DFT results

KLaCuTe4 in P4/nmm by r2SCAN+rVV10 → density 5.96 g/cm³, energy above competing phases 4 meV/atom, cohesive energy 3.80 eV/atom, states at Fermi level 0.36 per eV per atom